Computed values

| Compound | Space group | Theory | Result | experiment |
|---|---|---|---|---|
| tetragonal Pb<sub>2</sub>OF<sub>2</sub> | P4<sub>2</sub>/nmc | DFT (r2SCAN) | density 8.08 g/cm³; energy above competing phases -12 meV/atom; cohesive energy 4.09 eV/atom | density 8.16 g/cm³ (single crystal, measured density) |
| Si wafer with 1×10¹⁸ atoms/cm³ B in the bulk and 1×10²¹ atoms/cm³ As initially in the top 20 nm after a 1250 °C, 0.01 s drive-in at 10× the interstitial level | - | PBEsol | drive-in 8.02 nm; sheet resistance 221 Ω/sq; slope at the junction 0.918 nm/decade; active dopant at the surface 30.6 10¹⁹ cm⁻³ | - |